DFT results

formula  space group  system  functional  remark  result
orthorhombic CsP7  Pbcm, #57  -  r2SCAN+rVV10  -  rms vibrational amplitude of cesium along a single axis at T = 0 K 0.052 Å; rms vibrational amplitude of phosphorus along a single axis at T = 0 K 0.059 Å
monoclinic CaLaFeTiO6  Pc, #7  temperature: 600 K  r2SCAN+U  -  size of cubic forces relative to harmonic forces in per cent for classical thermal motion 19; 4ph percentage of the scattering rate of heat-carrying modes 12; percentage contribution of tunneling to thermal conductivity 43
tetragonal ScGe2TaO8  I-4m2, #119  hole transport  r2SCAN + SOC  -  Seebeck coefficient at 600 K and a carrier concentration of 1e+18 cm⁻³ 810 uV/K; Seebeck coefficient at 600 K and a carrier concentration of 1e+19 cm⁻³ 612 uV/K; Seebeck coefficient at 600 K and a carrier concentration of 1e+20 cm⁻³ 415 uV/K; Seebeck coefficient at 600 K and a carrier concentration of 1e+21 cm⁻³ 229 uV/K
trigonal CsK2Sc(PO4)2  P-3m1, #164  -  r2SCAN  -  rms vibrational amplitude of cesium along a single axis at T = 298 K 0.116 Å; rms vibrational amplitude of potassium along a single axis at T = 298 K 0.127 Å; rms vibrational amplitude of scandium along a single axis at T = 298 K 0.074 Å; rms vibrational amplitude of phosphorus along a single axis at T = 298 K 0.072 Å; rms vibrational amplitude of oxygen along a single axis at T = 298 K 0.119 Å
BaCa2Bi2  P-3m1  -  r2SCAN+rVV10  -  dω/dP of the highest-frequency phonon 6.9 cm-1/GPa; mode gamma of the highest-energy phonon 1.18; lowest mode Grüneisen parameter γi, excluding modes below 50 cm-1 0.8; modulus of volume elasticity 30 GPa
trigonal CoMnWO6  P-31c, #163  temperature: 300 K  r2SCAN+U  -  frequency at which the normalised accumulated lattice thermal conductivity reaches 50% 59 cm^-1; frequency at which the normalised accumulated lattice thermal conductivity reaches 90% 186 cm^-1
triclinic RuGe4P4  P1, #1  -  r2SCAN  -  Fröhlich α (holes) 0.270; binding energy of the hole polaron 8.7 meV; h⁺ polaron eff. mass 1.2 m0; ⟨ħω_LO⟩ 32 meV
CrB-type YGe  Cmcm, #63  -  r2SCAN  -  average self-force constant of Y 121 N/m; average self-force constant of Ge 102 N/m
orthorhombic CaPd5As2  Immm, #71  -  r2SCAN  -  maximum phonon energy 33 meV
ilmenite-type magnesium metastannate  R-3, #148  -  r2SCAN  -  distance to the convex hull 9 meV atom⁻¹; cohesive energy (E_coh) 5.01 eV per atom; theoretical density 5.62 g/cm3; ΔHf (incl. SOC) -2.305 eV per atom
tetragonal lithium nitridotungstate (Li6WN4)  P4_2/nmc, #137  -  r2SCAN  -  temperature derivative of the energy gap at 300 K -0.55 meV/K; ΔEg(ZPR) -471 meV; band-gap renormalisation ΔEg at T = 300 K -545 meV; change in band gap from 0 to 300 K -74 meV; average ion-clamped dielectric constant 4.50
Y3Ir2In3  P-62m  -  PBEsol + SOC  -  λe-ph 0.57; relative contribution of the three lowest phonon branches to λ 33 %; superconducting Tc 1.2 K; superconducting Tc from anisotropic theory 1.4 K; McMillan Tc 1.4 K; critical temperature Tc estimated with the Allen–Dynes equation 1.4 K
monoclinic LiAlP2S6  C2/c, #15  mobile electrons  HSE06 + SOC  -  Seebeck coefficient at 300 K and a carrier concentration of 1e+18 cm⁻³ -624 uV/K; Seebeck coefficient at 300 K and a carrier concentration of 1e+19 cm⁻³ -426 uV/K; Seebeck coefficient at 300 K and a carrier concentration of 1e+20 cm⁻³ -229 uV/K; Seebeck coefficient at 300 K and a carrier concentration of 1e+21 cm⁻³ -54 uV/K
monoclinic SrSi7N10  Pc, #7  -  r2SCAN  -  upper limit of the energy barrier to polarisation reversal 271 meV atom⁻¹; potential-well depth of the polar phase (upper limit) 238 meV atom⁻¹; upper limit on the intrinsic ferroelectric switching field Esw 125 MV/cm; energy difference ΔE (non-polar reference minus polar structure) 238 meV atom⁻¹
cubic RbClO4  F-43m  -  r2SCAN  -  average ion-clamped dielectric constant 2.07
monoclinic HoWO4Cl  C2/m, #12  hole transport  r2SCAN + SOC  -  Seebeck coefficient at 900 K and a carrier concentration of 1e+18 cm⁻³ 765 uV/K; Seebeck coefficient at 900 K and a carrier concentration of 1e+19 cm⁻³ 566 uV/K; Seebeck coefficient at 900 K and a carrier concentration of 1e+20 cm⁻³ 367 uV/K; Seebeck coefficient at 900 K and a carrier concentration of 1e+21 cm⁻³ 160 uV/K
AlSiCN  P3m1  -  r2SCAN  -  average self-force constant of Al 324 N/m; average self-force constant of Si 443 N/m; average self-force constant of C 395 N/m; average self-force constant of N 359 N/m
Sr4CaTe5  I4/mmm  -  r2SCAN+rVV10  -  Ca–Te nearest-neighbor distance 3.21 Å; Sr–Te nearest-neighbor distance 3.26 Å
rhombohedral FeVF6  R-3, #148  temperature: 300 K  r2SCAN+U  -  frequency at which the normalised accumulated lattice thermal conductivity reaches 50% 80 cm^-1; frequency at which the normalised accumulated lattice thermal conductivity reaches 90% 267 cm^-1
monoclinic Cs2Ag2ThSe4  C2/m, #12  temperature: 300 K  r2SCAN+rVV10  -  lattice thermal conductivity along the a axis 1.1 W m⁻¹ K⁻¹; b-axis lattice thermal conductivity 1.4 W m⁻¹ K⁻¹; κL along c 0.72 W m⁻¹ K⁻¹
hexagonal KZn(CO3)F  P-6c2, #188  -  r2SCAN  -  strongest infrared line wavenumber 1451 cm^-1; integrated IR intensity (strongest peak) 2744 km/mol; sum of IR intensities 3725 km/mol; highest polar longitudinal optical phonon frequency 1553 cm^-1
YScTeO6  P-31c  -  r2SCAN  -  Y-projected mean phonon frequency 168 cm^-1; Sc-projected mean phonon frequency 291 cm^-1; Te-projected mean phonon frequency 259 cm^-1; O-projected mean phonon frequency 452 cm^-1
ullmannite-type BiIrSe  -  -  r2SCAN  -  rms vibrational amplitude of bismuth along a single axis at T = 0 K 0.028 Å; rms vibrational amplitude of iridium along a single axis at T = 0 K 0.027 Å; rms vibrational amplitude of selenium along a single axis at T = 0 K 0.035 Å
In3SbS2  Pmn21  -  r2SCAN+rVV10  -  enthalpy of formation -0.44 eV per atom
pseudobrookite-type Ga2TiO5  -  -  r2SCAN  -  high-frequency dielectric constant 4.39; ionic dielectric constant 23.6; refractive index n 2.09; linear birefringence 0.084; optical reflectivity at photon energies below Eg 0.125; optical polarizability 11.2 Å³ per formula unit
α-triniobium octabromide  -  -  r2SCAN+rVV10  -  rms vibrational amplitude of niobium along a single axis at T = 0 K 0.035 Å; rms vibrational amplitude of bromine along a single axis at T = 0 K 0.044 Å
rhombohedral InAsF6  R-3, #148  -  r2SCAN  -  cv at 298 K 0.527 J/(g K)
Mn2PtS6  C2/m  at 300 K  r2SCAN+rVV10  -  Λ_median of heat-carrying phonons 120 nm; median speed of heat-carrying phonons 2.7 km s⁻¹; median relaxation time τ of the heat carriers 41 ps
rhombohedral ordered ZnSe0.8S0.2  R3m, #160  -  r2SCAN  signs depend on the cell's orientation  clamped-ion electro-optic coefficient r33 2.43 pm/V; clamped-ion electro-optic coefficient r22 -1.66 pm/V; clamped-ion electro-optic coefficient r51 -1.14 pm/V; clamped-ion electro-optic coefficient r13 -1.13 pm/V
tetragonal EuIrSi3  I4mm, #107  -  r2SCAN  without LO-TO splitting  highest phonon wavenumber at q = 0 (without LO–TO splitting) 384 cm^-1
AgAlTeSe  I212121  holes  HSE06 + SOC  -  maximum power factor divided by relaxation time at 300 K with a Seebeck coefficient magnitude of at least 100 μV/K 9.8 ×10¹⁰ W/(m K² s)
rhombohedral RbCd4As3  R-3m, #166  mobile electrons  r2SCAN + SOC  The undoped crystal's own electrons and holes change the coefficient by 10 μV/K or more up to 10¹⁹ per cm³ at 300 K, up to 10¹⁹ at 600 K and up to 10¹⁹ at 900 K, and the second set's often at heavier doping and lower temperature too. Those values hang on the gap, and on giving electrons and holes the same relaxation time. r2SCAN usually makes a gap too narrow  Seebeck coefficient at 600 K and a carrier concentration of 1e+18 cm⁻³ -81 uV/K; Seebeck coefficient at 600 K and a carrier concentration of 1e+19 cm⁻³ -92 uV/K; Seebeck coefficient at 600 K and a carrier concentration of 1e+20 cm⁻³ -44 uV/K